First-principles data

PBEsol gives the band of the antisymmetric C-H stretch of CH3 bonded to Si (6 modes per cell) at the reacting site after the step Si-H* + SiMe3(NMe2) → Si-SiMe3* + HNMe2 on Si(110), with one H on each top Si atom (1.3 nm² cell) (remark: not checked against measurements; the product may have lower forms) an infrared intensity (per cell, field normal to the surface) of 9.3 km/mol.
PBEsol gives the band of the symmetric C-H stretch of CH3 bonded to C (one mode per cell) at the reacting site after the step O-H* + Ru(EtCp)(dmpd) → O-Ru(EtCp)* + Hdmpd (dmpd = 2,4-dimethylpentadienyl) on Q³ α-cristobalite SiO₂(101) surface (4.9 SiOH nm⁻²) (in-plane cell area of 1.6 nm²) (remark: not checked against measurements; the product may have lower forms; rough, from few k-points) an infrared intensity (per cell, summed over both in-plane directions) of 22 km/mol.